HSE06 gives the N_O–Al_Ge complex in α-quartz GeO₂ (charge +1, spin 1/2, about C1 symmetry, nucleus: Ge with 4 O at 1.71 to 1.77 Å, 4.21 Å from the atom with the most spin) (remark: the isotropic part lacks core polarization) a ⁷³Ge hyperfine principal value A1 (ordered by increasing magnitude) of -3.87 MHz, an intermediate-magnitude principal value of the ⁷³Ge hyperfine tensor of -3.88 MHz and a principal component of A(⁷³Ge) with the largest absolute value of -4.95 MHz.
HSE06 gives the V_Ge–As_Ge complex in Ge-I (at the measured lattice, charge 0, spin 1/2, about Cs symmetry, nucleus: Ge with 4 Ge at 2.44 to 2.48 Å, 2.48 Å from the atom with the most spin, mean of 2 alike) (remark: probably depends on the cell's size; sensitive to the k-mesh; rough, as it's sensitive to the k-mesh; the isotropic part lacks core polarization) a ⁷³Ge hyperfine principal value A1 (ordered by increasing magnitude) of -3.56 MHz, an intermediate-magnitude principal value of the ⁷³Ge hyperfine tensor of -4.38 MHz and a principal component of A(⁷³Ge) with the largest absolute value of -11.3 MHz.